orthorhombic ordered Os$_2$Si$_{1.5}$Ge$_{1.5}$ (space group C222, orthorhombic) / PBEsol (remark: doubtful) / effective mass of electrons 1.64 m0
tetragonal Ge4 Ir5 Ru1 Ta2 (space group I4/mmm, tetragonal), +2.4% biaxial strain in the (001) plane / PBEsol / electronic density of states near the Fermi level (within about 0.4 eV) 0.623 states/eV per atom / average in-plane stress (σ$_{xx}$ + σ$_{yy}$)/2 (tensile > 0) 8.460 GPa
monoclinic ordered Ta$_{1.5}$Nb$_{0.5}$Ru (space group C2/m, monoclinic) / r²SCAN / volumetric mass density 14.06 g/cm3 / mean NN distance 2.741 angstrom / unit-cell edge length a 9.013 angstrom / b lattice parameter 9.036 angstrom / unit-cell parameter c 5.360 angstrom / β angle of the conventional unit cell 114.9 °
rhombohedral Ag1 B1 C4 N3 P1 (space group R3m, rhombohedral), -1.2% uniaxial strain along [11-20] / HSE06 / unit-cell parameter c 10.88 angstrom / volumetric mass density 1.911 g/cm3 / mean NN distance 1.380 angstrom / shortest N–neighbor distance in the first coordination shell 1.151 angstrom / longest N bond length in the first coordination shell 1.151 angstrom / ⟨ε$_⊥$⟩ 0.484 %
NiCu3Al3 (space group R3m) / r2SCAN+rVV10 / electronic density of states near the Fermi level (within about 0.2 eV) 0.316 states/eV per atom
orthorhombic Ta3 W13 (space group Amm2, orthorhombic), -2% uniaxial strain along [010] / r²SCAN / electronic density of states near the Fermi level (within about 0.4 eV) 0.360 states/eV per atom / E$_{strain}$ 6.937 meV per atom / uniaxial stress (+ tensile, − compressive) -6.824 GPa
Sr2CdO2I2 (space group C2/m) / MACE-MPA-0 (machine-learned potential) / ΔE$_f$ -2.03 eV per atom
hexagonal Co4 Ni1 Pt1 (space group P-6m2, hexagonal) / PBEsol (remark: doubtful) / MAE per atom (> 0 for easy axis) 0.099 meV per atom / magneto-crystalline anisotropy energy (MAE) per volume (positive values favour an easy axis) 1.389 MJ/m³